Substitutional Mg on the Cu site in strontium copper zinc oxide Sr9Cu2Zn4O14 in C2/m, #12 was studied in hybrid DFT (HSE06) (remark: further charges may be stable), where its (+1/-1) defect level above the top of the valence band equals 3.58 eV and its (+1/-1) defect level below the bottom of the conduction band equals 0.05 eV.

Within DFT (r2SCAN), the (101) surface plane of niobium vanadium oxide NbVO5 in P4/nmm, #129 (outermost layer O, subsurface O and O) is found to have an outward relaxation of surface O atoms relative to the slab center of 0.27 Å.

Within DFT (r2SCAN), Ba3Te4O11(001) surface in P-1, #2 (outermost layer Te, subsurface BaO3) is found to have a mean tensile surface stress (τ_11 + τ_22)/2 of 0.2 N/m.

A dilute Hf solute on Nb's site in NbO in Pm-3m was studied in DFT (r2SCAN), where its solution energy at the solubility limit equals 1.39 eV and its relaxation volume ΔV_rel equals 2.3 Å³ per solute atom.

The (001) surface plane of rubidium tin bromide RbSn2Br5 in I4/mcm, #140 (outermost layer half a layer of Sn2Br, subsurface 2 Br) was studied in r2SCAN+rVV10, where its mean tensile surface stress (τ_11 + τ_22)/2 equals 0.3 N/m.

Within DFT (r2SCAN), the (100) surface plane of silver manganese oxide AgMn4O8 in I4/m, #87 (outermost layer Ag, subsurface O) is found to have a work function φ of 4.49 eV.

Within r2SCAN with HSE06 band edges, a Cd-on-Zn antisite defect in ordered Cd0.5Zn0.5O in Pna21, #33 (in the growth regime where the defect forms most readily) is found to have an E_f(q = 0, E_F = E_VBM) of 0.43 eV.

Within r2SCAN+rVV10, BaAgSeBr in R-3m is found to have an exfoliation energy of 12.2 meV/Å², an E_exf per atom of 28 meV per atom, a single-layer ionisation potential of 6.21 eV, a monolayer electron affinity of 4.22 eV and a monolayer thickness excluding van der Waals radii of 10.79 Å.

Within r2SCAN+rVV10 with HSE06 band edges, a Si vacancy in In2Li2SiSe6 in Cc, #9 (in the growth regime where the defect forms most readily) (remark: further charges may be stable) is found to have an E_f(q = +2, E_F = E_VBM) of -0.27 eV, an E_f(q = +1, E_F = E_VBM) of 0.99 eV, an E_f(q = 0, E_F = E_VBM) of 1.55 eV, an E_f(q = -1, E_F = E_VBM) of 3.46 eV, an E_f(q = -2, E_F = E_VBM) of 5.18 eV and an E_f(q = -3, E_F = E_VBM) of 7.88 eV.

The (10-11) surface plane of sodium selenide Na2Se2 in P63/mmc, #194 (outermost layer half a layer of Na, subsurface Na and Se) was studied in r2SCAN+rVV10, where its outward relaxation of surface Na atoms relative to the slab center equals -0.40 Å.

Within DFT (r2SCAN), the (100) surface plane of yttrium carbide Y4C7 in P21/c, #14 (outermost layer C, subsurface C (out of YC), Y (out of YC), C, 2 Y, C, C (out of YC), Y (out of YC) and 2 C) is found to have a mean tensile surface stress (τ_11 + τ_22)/2 of 0.6 N/m.

Substitutional Sm on the Zn site in LiNbO3-type ZnGeO3 (in the growth regime where the defect forms most readily) was studied in r2SCAN with HSE06 band edges, where its formation energy ΔE_f with the Fermi level at the center of the bandgap equals -0.05 eV.

Within DFT (r2SCAN), a dilute solid solution of chromium in aluminum titanium nitride AlTi3N4 in Pm-3m, #221 (remark: it replaces Al; with a chemical potential of -2.23 eV for the replaced atom) is found to have a heat of solution ΔH_sol from the pure element of -2.49 eV.

Mg on Al's site in Ga3AlN4 in Cm (in the growth that favours it most) was studied in r2SCAN with HSE06 band edges (remark: further charges may be stable), where its formation energy ΔE_f with the Fermi level at the center of the bandgap equals 0.74 eV.

Within r2SCAN with HSE06 band edges, substitutional Mg on the Al site in aluminum fluoride AlF3 in Cmcm, #63 (4a site (0, 0, 0), most favorable growth conditions for the defect) (remark: further charges may be stable) is found to have a formation energy ΔE_f with the Fermi level at the center of the bandgap of -0.82 eV.

BaB4O7(100) surface in Pnma, #62 (outermost layer 2 O, subsurface 2 B, from the bulk band edges) was studied in hybrid DFT (HSE06), where its valence band maximum below the vacuum level equals 7.38 eV.

A Sr interstitial in Sr2NO6H3 in P-62m, #189 (Δμ from equilibrium with the host's decomposition products) was studied in r2SCAN with HSE06 band edges (remark: further charges may be stable), where its formation energy ΔE_f with the Fermi level at the center of the bandgap equals 3.23 eV.

H migration by the interstitial mechanism in BN (hexagonal, charge +1) was studied in DFT (r2SCAN) (remark: this method missed its lab check), where its (0 0 1) in-plane migration barrier equals 0.80 eV.

Nb2PS10 in P21212 was studied in r2SCAN+rVV10, where its monolayer thickness excluding van der Waals radii equals 8.00 Å, its interlayer spacing in the crystal equals 7.19 Å and its minimum interatomic separation between neighbouring layers equals 3.25 Å.

Interstitial F in 4H-SiC in P63mc was studied in hybrid DFT (HSE06) (remark: shallow levels aren't counted), where its highest stable q equals 1 e and its lowest stable charge state q_min equals -1 e.

Measurements on Te (P3121) find an electron affinity of 4.44 eV (298 K). Within hybrid DFT (HSE06), Te-I(11-20) surface (outermost layer Te, subsurface 2 Te, from the bulk band edges) is found to have a conduction band minimum below the vacuum level of 4.41 eV.

A Sr interstitial in Sr3GeO5 in P4/ncc, #130 was studied in r2SCAN with HSE06 band edges (remark: further charges may be stable), where its (+2/0) defect level above the top of the valence band equals 3.18 eV and its (+2/0) defect level below the bottom of the conduction band equals 1.45 eV.

Within hybrid DFT (HSE06), the (121) surface plane of zinc indium chromium sulfide ZnInCrS4 in Imma, #74 (outermost layer half a layer of S, subsurface half a layer of Cr, half a layer of S and S, from the bulk band edges) is found to have a conduction band minimum below the vacuum level of 4.55 eV.

The (0001) surface of MoB3 in R-3m (ending in half a plane of Mo over 3 B) was studied in DFT (r2SCAN), where its outward relaxation of surface Mo atoms relative to the slab center equals -0.34 Å.

Within r2SCAN+rVV10 with HSE06 band edges, substitutional Mg on the Ga site in 2H-GaSb is found to have a (0/-1) defect level above the top of the valence band of 0.02 eV and a (0/-1) defect level below the bottom of the conduction band of 0.72 eV.

Within HSE06 on a learned potential's paths, Al migration by the interstitial mechanism in Ga7AlP8 in F-43m (charge: 3, path: the easiest) is found to have a migration barrier of 1.25 eV.

Within r2SCAN+rVV10, C10H16Cl4CuN2 in P1, #1 is found to have a μ_0M_s of 0.033 T.

An Au interstitial in fischesserite (AuAg3Se2) (in the growth regime where the defect forms most readily) was studied in r2SCAN with HSE06 band edges, where its E_f(q = +1, E_F = E_VBM) equals 0.33 eV and its E_f(q = 0, E_F = E_VBM) equals 1.21 eV.

The (010) surface plane of lithium bismuth palladium oxide Li8Bi2PdO10 in C2/m, #12 (outermost layer Li8Bi2PdO10, subsurface Li8Bi2PdO10, from the bulk band edges) was studied in hybrid DFT (HSE06), where its valence band maximum below the vacuum level equals 6.19 eV.

A neutral B vacancy in Zn4B6O12Se in I-43m, #217 (B-rich regime) was studied in DFT (r2SCAN), where its defect formation energy (no ionic relaxation) equals 12.16 eV and its change in total magnetization equals 1 Bohr magnetons.

intermetallic YAg2(101) surface in I4/mmm, #139 (outermost layer Ag, subsurface Y) was studied in DFT (r2SCAN), where its work function φ equals 4.10 eV.

Within r2SCAN with HSE06 band edges, substitutional Ge on the As site in titanium iridium bismuth arsenide Ti2Ir2BiAs in Pm, #6 (1a site (0.99, 0, 0.51), most favorable growth conditions for the defect) is found to have an E_f(q = 0, E_F = E_VBM) of 0.03 eV and an E_f(q = -1, E_F = E_VBM) of 0.04 eV.